compound & space group & case & functional & remark & net p-electron spin within the atom's projector augmented-wave sphere [electrons] \\
\hline
monoclinic hafnium oxide & - & carbon–tungsten defect pair (C_O–W_Hf), charge -1, spin 1/2, on the O site with 4 Hf at a mean 2.20 Å, about C1 symmetry, nucleus: O with 3 Hf at 2.06 to 2.10 Å and 1 W at 2.71 Å, 2.71 Å from the atom with the most spin & DFT-HSE06 & - & 0.017 \\
monoclinic zirconia & - & mercury-on-zirconium substitution (Hg_Zr), charge -1, spin 1/2, about C1 symmetry, nucleus: O with 2 Zr at 2.08 to 2.11 Å and 1 Hg at 2.20 Å, with the most spin & DFT-HSE06 & this charge is never the stable one & 0.334 \\
h-BN & P63/mmc & Be on B's site next to a vacancy of N, at the measured lattice, charge -1, spin 1/2, about C2v symmetry, nucleus: N with 3 B at 1.44 to 1.45 Å, 4.09 Å from the atom with the most spin, mean of 2 alike & DFT-HSE06 & - & 0.004 \\
wurtzite aluminum nitride & P6_3mc & carbon–titanium defect pair (C_N–Ti_Al), charge +1, spin 1/2, about C3v symmetry, nucleus: N with 4 Al at 1.89 to 1.90 Å, 3.0 Å from the atom with the most spin, mean of 3 alike & DFT-HSE06 & - & 0.037 \\
alpha-alumina & - & lanthanum–hydrogen defect pair (La_Al–H_i), charge 0, spin 1/2, about C1 symmetry, nucleus: O with 4 Al at 1.88 to 2.02 Å and 1 H at 2.00 Å, 2.0 Å from the atom with the most spin & DFT-HSE06 & this charge is never the stable one & 0.046 \\